Calculated properties

We ran r2SCAN molecular dynamics on the recoil ejection of As from the surface of GaAs(110) surface without adsorbates (single trajectory, topmost As bonded to 3 Ga atoms of the slab and given 7.916 eV of kinetic energy along the outward normal, 1.35 nm² supercell, T = 0 K) and found that its magnetic moment within the As's atomic spheres (at 13.18 fs) is 0.00 μB, its magnetic moment within the As's atomic spheres (at 24.25 fs) is 0.00 μB, its magnetic moment within the As's atomic spheres (at 39.73 fs) is 0.31 μB, its magnetic moment within the As's atomic spheres (at 58.73 fs) is 0.44 μB, its magnetic moment within the As's atomic spheres (at 81.86 fs) is 0.94 μB and its magnetic moment within the As's atomic spheres (at 109.38 fs) is 1.06 μB.